DFT results

With PBEsol, we obtain for Pt2Pd2Sn (space group C2/m) a density of states within about 0.2 eV of the Fermi energy of 0.602 states/eV per atom, a shear modulus (VRH average) of 41.41 GPa, a Hill Young's modulus E_H of 116.6 GPa, a Poisson's ratio (Hill) of 0.408, a longitudinal wave speed c_L in a polycrystal of 4.175 km s⁻¹ and a transverse sound velocity v_t of the polycrystalline aggregate of 1.645 km s⁻¹.